With PBE, we obtain for Y2GeI2 (P-3m1) a net moment of 0.0 μB per atom. Calculations on NaHF2 (I-42d) with PBE yield a net moment of 0.0 μB per atom. Calculations on Y₄CI₅ (C2/m) with r2SCAN+rVV10 yield a net moment of 0.0 μB per atom. With r2SCAN+D4, we obtain for BiTeI (bismuth telluroiodide) (P3m1) a net moment of 0.0 μB per atom. Calculations on Zn₄Au₃Ir (Pmm2) with r2SCAN yield a net moment of 0.0 μB per atom. With r2SCAN+rVV10, we obtain for Sn₅Bi₂As₂Te₅ (R3̄m) a net moment of 0.0 μB per atom. With r2SCAN, we obtain for Al₂Ga₄LuYb (P4/mmm) a net moment of 0.0 μB per atom. With r2SCAN, we obtain for Hf5SnC3S (R3m) a net moment of 0.0 μB per atom.